Computed values

Crystal; Symmetry; Case; Method; Remark; Binding energy of interstitial helium to the vacancy excluding ZPE (positive for attraction) [eV]; Trapping energy of interstitial helium at the vacancy (positive if trapping is favourable, including r2SCAN zero-point energy) [eV]
TiSi2; #63; He trapped at a vacancy of Ti, nearest neighbors of He: 10 Si; PBEsol on rescaled r2SCAN geometries; not checked against measurements; 2.78; 2.82
TiAl3; #139; He trapped at a vacancy of Al, symmetry-distinct Al site of lowest energy, 4 He–Ti and 8 He–Al contacts; PBEsol on rescaled r2SCAN geometries; not checked against measurements; 2.35; 2.40